Calculated properties

Task: estimate the r²SCAN result for YCo2BP in I4mm, No. 107.
Answer: plasma frequency 4.03 eV, rms electron group velocity at EF 4.59 ×10⁵ m/s, figure of merit ρ0λ 14.4 ×10⁻¹⁶ Ω m², smallest intraband plasma frequency 3.30 eV, largest intraband plasma frequency 5.18 eV and electrical resistivity times electron mean free path (ρ·λ) for transport along the best axis 9.37 ×10⁻¹⁶ Ω m²

Q: What does r²SCAN give for La4Sn2N in P2_1/m, No. 11?
A: The plasma frequency is 0.91 eV, the rms electron group velocity at EF is 2.30 ×10⁵ m/s, the figure of merit ρ0λ is 144 ×10⁻¹⁶ Ω m², the smallest intraband plasma frequency is 0.67 eV, the largest intraband plasma frequency is 1.08 eV and the electrical resistivity times electron mean free path (ρ·λ) for transport along the best axis is 117 ×10⁻¹⁶ Ω m².

Q: What does r²SCAN give for RhGeRuO6 in P4_2nm, No. 102?
A: The plasma frequency is 0.82 eV, the rms electron group velocity at EF is 1.28 ×10⁵ m/s, the figure of merit ρ0λ is 99.4 ×10⁻¹⁶ Ω m², the smallest intraband plasma frequency is 0.69 eV, the largest intraband plasma frequency is 0.87 eV and the electrical resistivity times electron mean free path (ρ·λ) for transport along the best axis is 91.5 ×10⁻¹⁶ Ω m².

Task: estimate the r²SCAN result for Nb3Cu4Si4 in Immm.
Answer: plasma frequency 2.73 eV, rms electron group velocity at EF 3.47 ×10⁵ m/s, figure of merit ρ0λ 24.2 ×10⁻¹⁶ Ω m², smallest intraband plasma frequency 2.11 eV, largest intraband plasma frequency 3.52 eV and electrical resistivity times electron mean free path (ρ·λ) for transport along the best axis 15.0 ×10⁻¹⁶ Ω m²

Task: estimate the r²SCAN result for Ti4RhCu in Cmmm, No. 65.
Answer: plasma frequency 2.87 eV, rms electron group velocity at EF 3.27 ×10⁵ m/s, figure of merit ρ0λ 20.8 ×10⁻¹⁶ Ω m², smallest intraband plasma frequency 2.84 eV, largest intraband plasma frequency 2.90 eV and electrical resistivity times electron mean free path (ρ·λ) for transport along the best axis 19.8 ×10⁻¹⁶ Ω m²

Q: What does r²SCAN give for HfRh4Zn3 in P4/mmm, No. 123?
A: The plasma frequency is 4.53 eV, the rms electron group velocity at EF is 5.88 ×10⁵ m/s, the figure of merit ρ0λ is 14.5 ×10⁻¹⁶ Ω m², the smallest intraband plasma frequency is 4.28 eV, the largest intraband plasma frequency is 4.65 eV and the electrical resistivity times electron mean free path (ρ·λ) for transport along the best axis is 13.7 ×10⁻¹⁶ Ω m².

Task: estimate the r²SCAN+rVV10 result for CoInSn2Te in P4/mmm, No. 123.
Answer: plasma frequency 1.38 eV, rms electron group velocity at EF 3.76 ×10⁵ m/s, figure of merit ρ0λ 106 ×10⁻¹⁶ Ω m², smallest intraband plasma frequency 1.26 eV, largest intraband plasma frequency 1.58 eV and electrical resistivity times electron mean free path (ρ·λ) for transport along the best axis 97.5 ×10⁻¹⁶ Ω m²

Q: What does r²SCAN give for La2Pd3ZnAs4 in P-4m2, No. 115?
A: The plasma frequency is 3.20 eV, the rms electron group velocity at EF is 4.33 ×10⁵ m/s, the figure of merit ρ0λ is 22.8 ×10⁻¹⁶ Ω m², the smallest intraband plasma frequency is 2.17 eV, the largest intraband plasma frequency is 3.61 eV and the electrical resistivity times electron mean free path (ρ·λ) for transport along the best axis is 18.6 ×10⁻¹⁶ Ω m².

Q: What does r²SCAN give for Y2Ni4ZnSi3 in P-4m2?
A: The plasma frequency is 4.44 eV, the rms electron group velocity at EF is 4.50 ×10⁵ m/s, the figure of merit ρ0λ is 11.7 ×10⁻¹⁶ Ω m², the smallest intraband plasma frequency is 3.67 eV, the largest intraband plasma frequency is 4.78 eV and the electrical resistivity times electron mean free path (ρ·λ) for transport along the best axis is 9.93 ×10⁻¹⁶ Ω m².

Task: estimate the r²SCAN result for Fe5Co3 in P2/m, No. 10.
Answer: plasma frequency 6.60 eV, rms electron group velocity at EF 7.27 ×10⁵ m/s, figure of merit ρ0λ 10.0 ×10⁻¹⁶ Ω m², smallest intraband plasma frequency 6.54 eV, largest intraband plasma frequency 6.67 eV and electrical resistivity times electron mean free path (ρ·λ) for transport along the best axis 9.63 ×10⁻¹⁶ Ω m²

Task: estimate the r²SCAN result for Ni21Ge2B6 in Fm-3m, No. 225.
Answer: plasma frequency 2.98 eV, rms electron group velocity at EF 2.50 ×10⁵ m/s, figure of merit ρ0λ 15.4 ×10⁻¹⁶ Ω m² and spin polarisation of the current 9 %

Task: estimate the r²SCAN result for Sr2ZnReO6 in I4/m, No. 87.
Answer: plasma frequency 0.91 eV, rms electron group velocity at EF 1.25 ×10⁵ m/s, figure of merit ρ0λ 83.8 ×10⁻¹⁶ Ω m², smallest intraband plasma frequency 0.82 eV, largest intraband plasma frequency 0.95 eV and electrical resistivity times electron mean free path (ρ·λ) for transport along the best axis 80.6 ×10⁻¹⁶ Ω m²

Q: What does r²SCAN give for Ca3Ag4Ga4 in Immm?
A: The plasma frequency is 5.14 eV, the rms electron group velocity at EF is 7.00 ×10⁵ m/s, the figure of merit ρ0λ is 13.7 ×10⁻¹⁶ Ω m², the smallest intraband plasma frequency is 4.51 eV, the largest intraband plasma frequency is 5.72 eV and the electrical resistivity times electron mean free path (ρ·λ) for transport along the best axis is 11.7 ×10⁻¹⁶ Ω m².

Q: What does r²SCAN give for Sc8RhPt2 in C2/m, No. 12?
A: The plasma frequency is 1.81 eV, the rms electron group velocity at EF is 1.75 ×10⁵ m/s, the figure of merit ρ0λ is 29.1 ×10⁻¹⁶ Ω m², the smallest intraband plasma frequency is 1.53 eV, the largest intraband plasma frequency is 1.97 eV and the electrical resistivity times electron mean free path (ρ·λ) for transport along the best axis is 26.2 ×10⁻¹⁶ Ω m².

Task: estimate the r²SCAN+rVV10 result for Ag3Au2Br8 in P-1, No. 2.
Answer: plasma frequency 2.44 eV, rms electron group velocity at EF 4.66 ×10⁵ m/s, figure of merit ρ0λ 40.8 ×10⁻¹⁶ Ω m², smallest intraband plasma frequency 0.23 eV, largest intraband plasma frequency 4.09 eV and electrical resistivity times electron mean free path (ρ·λ) for transport along the best axis 14.4 ×10⁻¹⁶ Ω m²

Task: estimate the r²SCAN result for Ca2AgAl6 in C2/m, No. 12.
Answer: plasma frequency 4.63 eV, rms electron group velocity at EF 6.95 ×10⁵ m/s, figure of merit ρ0λ 17.0 ×10⁻¹⁶ Ω m², smallest intraband plasma frequency 4.19 eV, largest intraband plasma frequency 5.13 eV and electrical resistivity times electron mean free path (ρ·λ) for transport along the best axis 14.9 ×10⁻¹⁶ Ω m²

Q: What does r²SCAN give for Hf2ZnN in P6_3/mmc, No. 194?
A: The plasma frequency is 3.90 eV, the rms electron group velocity at EF is 4.98 ×10⁵ m/s, the figure of merit ρ0λ is 17.4 ×10⁻¹⁶ Ω m², the smallest intraband plasma frequency is 2.69 eV, the largest intraband plasma frequency is 4.38 eV and the electrical resistivity times electron mean free path (ρ·λ) for transport along the best axis is 14.1 ×10⁻¹⁶ Ω m².

Q: What does r²SCAN give for HfZrTiNi2Pd2As4 in Pm, No. 6?
A: The plasma frequency is 0.80 eV, the rms electron group velocity at EF is 2.01 ×10⁵ m/s, the figure of merit ρ0λ is 166 ×10⁻¹⁶ Ω m², the smallest intraband plasma frequency is 0.55 eV, the largest intraband plasma frequency is 1.02 eV and the electrical resistivity times electron mean free path (ρ·λ) for transport along the best axis is 103 ×10⁻¹⁶ Ω m².

Q: What does r²SCAN+rVV10 give for SrPd2Bi3 in C2/m, No. 12?
A: The plasma frequency is 3.24 eV, the rms electron group velocity at EF is 5.04 ×10⁵ m/s, the figure of merit ρ0λ is 25.7 ×10⁻¹⁶ Ω m², the smallest intraband plasma frequency is 2.22 eV, the largest intraband plasma frequency is 3.74 eV and the electrical resistivity times electron mean free path (ρ·λ) for transport along the best axis is 20.2 ×10⁻¹⁶ Ω m².

Task: estimate the r²SCAN result for Zr2Ni3Pt3 in Pmmm, No. 47.
Answer: plasma frequency 2.22 eV, rms electron group velocity at EF 3.17 ×10⁵ m/s, figure of merit ρ0λ 49.1 ×10⁻¹⁶ Ω m², smallest intraband plasma frequency 1.83 eV, largest intraband plasma frequency 2.39 eV and electrical resistivity times electron mean free path (ρ·λ) for transport along the best axis 38.5 ×10⁻¹⁶ Ω m²

Task: estimate the r²SCAN result for La5Ir2Ag in I4/mcm, No. 140.
Answer: plasma frequency 2.36 eV, rms electron group velocity at EF 2.48 ×10⁵ m/s, figure of merit ρ0λ 24.3 ×10⁻¹⁶ Ω m², smallest intraband plasma frequency 2.27 eV, largest intraband plasma frequency 2.41 eV and electrical resistivity times electron mean free path (ρ·λ) for transport along the best axis 23.7 ×10⁻¹⁶ Ω m²

Q: What does r²SCAN give for Hf4Pd15Au in P4/mmm, No. 123?
A: The plasma frequency is 3.46 eV, the rms electron group velocity at EF is 6.12 ×10⁵ m/s, the figure of merit ρ0λ is 27.4 ×10⁻¹⁶ Ω m², the smallest intraband plasma frequency is 2.15 eV, the largest intraband plasma frequency is 3.95 eV and the electrical resistivity times electron mean free path (ρ·λ) for transport along the best axis is 21.4 ×10⁻¹⁶ Ω m².

Task: estimate the r²SCAN result for LaYRu2Zn in Imm2, No. 44.
Answer: plasma frequency 3.58 eV, rms electron group velocity at EF 4.42 ×10⁵ m/s, figure of merit ρ0λ 18.0 ×10⁻¹⁶ Ω m², smallest intraband plasma frequency 3.21 eV, largest intraband plasma frequency 4.00 eV and electrical resistivity times electron mean free path (ρ·λ) for transport along the best axis 15.3 ×10⁻¹⁶ Ω m²

Task: estimate the r²SCAN result for Pd2Pt5Zn2 in C2/m, No. 12.
Answer: plasma frequency 3.77 eV, rms electron group velocity at EF 3.10 ×10⁵ m/s, figure of merit ρ0λ 12.1 ×10⁻¹⁶ Ω m², smallest intraband plasma frequency 3.23 eV, largest intraband plasma frequency 4.07 eV and electrical resistivity times electron mean free path (ρ·λ) for transport along the best axis 10.8 ×10⁻¹⁶ Ω m²

Q: What does r²SCAN give for La2Ni2Al in C2/c, No. 15?
A: The plasma frequency is 2.61 eV, the rms electron group velocity at EF is 2.75 ×10⁵ m/s, the figure of merit ρ0λ is 21.3 ×10⁻¹⁶ Ω m², the smallest intraband plasma frequency is 2.50 eV, the largest intraband plasma frequency is 2.76 eV and the electrical resistivity times electron mean free path (ρ·λ) for transport along the best axis is 19.0 ×10⁻¹⁶ Ω m².

Task: estimate the r²SCAN result for Zr2Rh3Cu in P-3m1.
Answer: plasma frequency 3.37 eV, rms electron group velocity at EF 4.56 ×10⁵ m/s, figure of merit ρ0λ 21.7 ×10⁻¹⁶ Ω m², smallest intraband plasma frequency 3.36 eV, largest intraband plasma frequency 3.38 eV and electrical resistivity times electron mean free path (ρ·λ) for transport along the best axis 20.8 ×10⁻¹⁶ Ω m²

Q: What does r²SCAN give for NbVS2 in Pnma, No. 62?
A: The plasma frequency is 1.17 eV, the rms electron group velocity at EF is 2.20 ×10⁵ m/s, the figure of merit ρ0λ is 86.4 ×10⁻¹⁶ Ω m², the smallest intraband plasma frequency is 0.50 eV, the largest intraband plasma frequency is 1.54 eV and the electrical resistivity times electron mean free path (ρ·λ) for transport along the best axis is 60.8 ×10⁻¹⁶ Ω m².

Q: What does r²SCAN give for SrNiZnGe2 in I-4m2, No. 119?
A: The plasma frequency is 4.94 eV, the rms electron group velocity at EF is 6.70 ×10⁵ m/s, the figure of merit ρ0λ is 13.9 ×10⁻¹⁶ Ω m², the smallest intraband plasma frequency is 4.67 eV, the largest intraband plasma frequency is 5.43 eV and the electrical resistivity times electron mean free path (ρ·λ) for transport along the best axis is 12.4 ×10⁻¹⁶ Ω m².

Task: estimate the r²SCAN result for Sc8RhZn2 in C2/m, No. 12.
Answer: plasma frequency 1.92 eV, rms electron group velocity at EF 2.17 ×10⁵ m/s, figure of merit ρ0λ 30.5 ×10⁻¹⁶ Ω m², smallest intraband plasma frequency 1.65 eV, largest intraband plasma frequency 2.13 eV and electrical resistivity times electron mean free path (ρ·λ) for transport along the best axis 26.3 ×10⁻¹⁶ Ω m²

Q: What does r²SCAN give for HfPd8Al2 in Immm, No. 71?
A: The plasma frequency is 4.32 eV, the rms electron group velocity at EF is 5.65 ×10⁵ m/s, the figure of merit ρ0λ is 16.4 ×10⁻¹⁶ Ω m², the smallest intraband plasma frequency is 3.89 eV, the largest intraband plasma frequency is 4.71 eV and the electrical resistivity times electron mean free path (ρ·λ) for transport along the best axis is 14.2 ×10⁻¹⁶ Ω m².

Q: What does r²SCAN give for ScRu2Sn2 in Pmmn, No. 59?
A: The plasma frequency is 3.74 eV, the rms electron group velocity at EF is 4.25 ×10⁵ m/s, the figure of merit ρ0λ is 15.8 ×10⁻¹⁶ Ω m², the smallest intraband plasma frequency is 2.82 eV, the largest intraband plasma frequency is 4.26 eV and the electrical resistivity times electron mean free path (ρ·λ) for transport along the best axis is 12.2 ×10⁻¹⁶ Ω m².

Q: What does r²SCAN give for Ba2Pt3RuO12 in R-3m?
A: The plasma frequency is 1.44 eV, the rms electron group velocity at EF is 1.77 ×10⁵ m/s, the figure of merit ρ0λ is 44.8 ×10⁻¹⁶ Ω m², the smallest intraband plasma frequency is 1.39 eV, the largest intraband plasma frequency is 1.52 eV and the electrical resistivity times electron mean free path (ρ·λ) for transport along the best axis is 44.0 ×10⁻¹⁶ Ω m².